ScAl2N3 in P-6m2, hexagonal, +1.5% uniaxial strain along [1-100]
functional: HSE
a-axis lattice constant: 3.501 Å
length of lattice vector c: 12.66 Å
volumetric mass density: 3.523 g/cc
mean distance to the closest neighbouring atom: 1.989 Å
shortest Al–neighbor distance in the first coordination shell: 1.959 Å
maximum first-shell bond length around aluminum: 2.178 Å

Hf2CrN in R-3m, rhombohedral
functional: HSE03
min. optical phonon freq. at Γ (imag. as negative): 96.29 cm⁻¹

SrMgZnGa2 in I-4m2, tetragonal, +1.5% biaxial strain in the (110) plane, other dimensions held
functional: GGA-PBEsol
remark: without LO-TO splitting
highest Γ-point phonon frequency: 238 cm⁻¹

Pt4S5Te3 in P3m1, trigonal
functional: rVV10
remark: without LO-TO splitting
highest Γ-point phonon frequency: 302 cm⁻¹

La3Ge in Pm-3m, on the lattice of La3Sn
functional: GGA-PBEsol
remark: doubtful
electron-phonon coupling parameter: 1.873
electron mean free path λ (300 K): 1.057 nm

chi-WCo3, -1% uniaxial strain along [0001]
functional: PET-OMat-S (machine-learned potential)
min. optical phonon freq. at Γ (imag. as negative): 109.0 cm⁻¹

Al4SiC4 in P63mc, +2% uniaxial strain along [1-100]
functional: PET-OMat-S+D3(BJ) (machine-learned potential)
min. optical phonon freq. at Γ (imag. as negative): 80.45 cm⁻¹

BeMg3S4 in Cm, monoclinic
functional: GGA-PBEsol
remark: doubtful
CBM effective mass: 0.49 m_e

Sr3Be3Sb2AsH3 in R3, rhombohedral
functional: r²SCAN
static dielectric constant ε0: 13.3

MnIn in P6/mmm, hexagonal, +2% uniaxial strain along [11-20], other dimensions held
functional: optB86b-vdW
total magnetic moment per atom: 1.60 μB/atom

Pb6S2SeTe3 in C2/m, monoclinic
functional: GGA-PBEsol
min. optical phonon freq. at Γ (imag. as negative): 35.43 cm⁻¹
orientation-averaged phonon thermal conductivity at room temperature: 1.212 W/m-K
direction-averaged lattice contribution to the thermal conductivity at room temperature with every element isotopically pure: 1.213 W/m-K

ScInN2 in Pmmm
functional: HSE
computed smallest valence-to-conduction band gap at the same k-point: 2.428 eV

ScRh2Si2 in I4/mmm, tetragonal
functional: SevenNet-0 (machine-learned potential)
arithmetic mean of the Voigt and Reuss shear moduli: 36.98 GPa
E_Hill: 102.9 GPa
elastic stiffness constant C11: 201.8 GPa
elastic stiffness constant C12: 138.8 GPa
elastic stiffness constant C13: 124.9 GPa
elastic stiffness constant C33: 241.1 GPa

Au3AgZn4 in R-3m, +1.12% shear strain between [0001] and [11-20]
functional: PET-OMat-S (machine-learned potential)
remark: without LO-TO splitting
highest Γ-point phonon frequency: 150 cm⁻¹

metallic silver (Ag)
functional: SCAN
mean density of states in a window of roughly ±0.2 eV centred on EF: 0.254 states/eV per atom
average Fermi velocity: 14.77 10⁵ m/s
ħω_p (directional average): 9.375 eV
directionally averaged resistivity–mean free path product: 8.414 10⁻¹⁶ Ω m²
observed: plasma energy 8.88 eV (Drude fit to reflectance)

V2SiGe in P2_1, monoclinic
functional: r²SCAN
computed VBM–CBM gap: 0.00 eV